AM05 gives Ga2PtRh3 in P2/m, No. 10 (+3% biaxial strain parallel to (001)) an electronic density of states near the Fermi level (within about 0.2 eV) of 0.764 states/eV per atom. N12-SX gives TiTe2 in P6_3mc, No. 186 (+4.5% biaxial strain parallel to (0001)) an electronic density of states near the Fermi level (within about 0.2 eV) of 0.316 states/eV per atom. vdW-DF-C09 gives Mg2Cu2Al in Immm (on the lattice of Mg2Pd2Al) an electronic density of states near the Fermi level (within about 0.2 eV) of 0.292 states/eV per atom. HSE06 hybrid DFT predicts that TaIrCoNi in I-4m2 (on the lattice of TaIrPtNi) has an electronic density of states near the Fermi level (within about 0.2 eV) of 0.328 states/eV per atom, a spin polarization near the Fermi level of -54.07 % and a max. atomic spin moment ms of 1.970 Bohr magnetons. HSE06 hybrid DFT predicts that ScHfSnN in P63mc has an electronic density of states near the Fermi level (within about 0.2 eV) of 0.316 states/eV per atom. r2SCAN meta-GGA gives Hf2AlC in R-3m (on the lattice of Hf2GaC) an electronic density of states near the Fermi level (within about 0.2 eV) of 0.256 states/eV per atom and a mean Fermi speed of 6.616 10⁵ m/s. HSE06 hybrid DFT predicts that Fe5Ni in P4/mmm (remark: not the ground state) has an electronic density of states near the Fermi level (within about 0.2 eV) of 0.392 states/eV per atom, a spin polarization near the Fermi level of -40.42 % and a max. atomic spin moment ms of 3.229 Bohr magnetons. AM05 gives GaIn2BSb2As2 in Pmm2, No. 25 (keeping the In2GaBSb2P2 lattice) an electronic density of states near the Fermi level (within about 0.2 eV) of 0.106 states/eV per atom. TM gives Au2CuSbSe4 in I-42m (at 1 GPa) an electronic density of states near the Fermi level (within about 0.2 eV) of 0.447 states/eV per atom. r²SCAN+rVV10 predicts that BiCuTe in Pmn2_1, No. 31 (remark: doubtful) has an electronic density of states near the Fermi level (within about 0.2 eV) of 0.303 states/eV per atom. SOGGA11 gives W3MoTa2 in Cmmm, No. 65 an electronic density of states near the Fermi level (within about 0.2 eV) of 0.514 states/eV per atom. r2SCAN meta-GGA gives Al4Sb3As in R-3m, No. 166 (at 4.5 GPa) an electronic density of states near the Fermi level (within about 0.2 eV) of 0.370 states/eV per atom. DFT-LDA predicts that Cr2Ta3 in R-3m, No. 166 has an electronic density of states near the Fermi level (within about 0.2 eV) of 0.729 states/eV per atom. DFT-LDA predicts that NbTiHfN3 in I4mm, No. 107 has an electronic density of states near the Fermi level (within about 0.2 eV) of 0.336 states/eV per atom. r2SCAN meta-GGA gives TaNb2VC4 in Pmmm, No. 47 an electronic density of states near the Fermi level (within about 0.2 eV) of 0.403 states/eV per atom. rSCAN gives Fe2Se3 in R-3c an electronic density of states near the Fermi level (within about 0.2 eV) of 0.525 states/eV per atom. DFT (PBEsol) gives Cu4AuZr in F-43m, No. 216 (+1.6% biaxial strain parallel to (111)) an electronic density of states near the Fermi level (within about 0.2 eV) of 0.561 states/eV per atom, a ΔE vs. the undeformed cell of 6.480 meV per atom and a mean in-plane stress (negative in compression) of 4.538 GPa. HISS+SOC predicts that Au2BaGe2 in I4/mmm, No. 139 has an electronic density of states near the Fermi level (within about 0.2 eV) of 0.295 states/eV per atom. AM05 predicts that Ti2WHfC4 in R3m, No. 160 has an electronic density of states near the Fermi level (within about 0.2 eV) of 0.264 states/eV per atom. vdW-DF3-opt1 gives layered LiMoO2 in R-3m (at 6 GPa) an electronic density of states near the Fermi level (within about 0.2 eV) of 0.237 states/eV per atom and a mean Fermi speed of 6.663 10⁵ m/s. DFT (PBEsol) gives ZnAgCd2 in P4mm, No. 99 (keeping the Au2AgZn lattice) an electronic density of states near the Fermi level (within about 0.2 eV) of 0.218 states/eV per atom, an orientationally averaged unscreened plasma frequency of 8.520 eV, a free-carrier plasma energy in the ab plane of 8.498 eV, an intraband plasma energy for polarisation parallel to the c axis of 8.563 eV, a direction-averaged resistivity scaling figure of merit (ρ0λ) of 10.51 10⁻¹⁶ Ω m² and a (ρλ)_ab of 10.54 10⁻¹⁶ Ω m². r²SCAN+D3(BJ) gives W2VS3Se3 in Cm an electronic density of states near the Fermi level (within about 0.2 eV) of 0.364 states/eV per atom. WC gives PdBaSbO6 in P312, No. 149 an electronic density of states near the Fermi level (within about 0.2 eV) of 0.806 states/eV per atom. DFT-LDA gives NiCa4 in Pm-3m, No. 221 an electronic density of states near the Fermi level (within about 0.2 eV) of 0.686 states/eV per atom. TM predicts that Sn2Pd2Sr in I4/mmm, No. 139 has an electronic density of states near the Fermi level (within about 0.2 eV) of 0.551 states/eV per atom. AM05 predicts that AgAuZr2 in Pmmm, No. 47 (keeping the Zr2AuZn lattice) has an electronic density of states near the Fermi level (within about 0.2 eV) of 0.982 states/eV per atom and a mean Fermi speed of 4.548 10⁵ m/s. r2SCAN meta-GGA gives Pb2GeSi2 in R-3m, No. 166 (keeping the Sn2GeSi2 lattice) (remark: doubtful: a control may not isolate what it is meant to, or may not be quite as described) an electronic density of states near the Fermi level (within about 0.2 eV) of 0.224 states/eV per atom. r²SCAN+D3(BJ)-ATM+SOC predicts that W4Ru3 in R3m has an electronic density of states near the Fermi level (within about 0.2 eV) of 0.904 states/eV per atom. DFT (PBEsol) predicts that BiNb3TaN3 in Cm, No. 8 has an electronic density of states near the Fermi level (within about 0.2 eV) of 0.327 states/eV per atom, a GH of 76.67 GPa, a VRH-averaged elastic modulus E of 193.9 GPa, a Poisson's ratio (Hill) of 0.264, a polycrystalline longitudinal elastic wave velocity vl of 4.884 km/s and a polycrystalline shear wave velocity of 2.764 km/s. mBEEF gives AlCuNi2 in I4/mmm, No. 139 (-0.5% biaxial strain parallel to (001)) an electronic density of states near the Fermi level (within about 0.2 eV) of 0.318 states/eV per atom, a mean Fermi speed of 6.906 10⁵ m/s, a ΔE vs. the undeformed cell of 0.343 meV per atom and a mean in-plane stress (negative in compression) of -0.945 GPa. LAK predicts that Ta2AsP in Imm2, No. 44 has an electronic density of states near the Fermi level (within about 0.2 eV) of 0.120 states/eV per atom. r²SCAN-L gives InNi5 in Cmmm, No. 65 an electronic density of states near the Fermi level (within about 0.2 eV) of 1.154 states/eV per atom, a spin polarization near the Fermi level of -56.51 % and a max. atomic spin moment ms of 0.418 Bohr magnetons.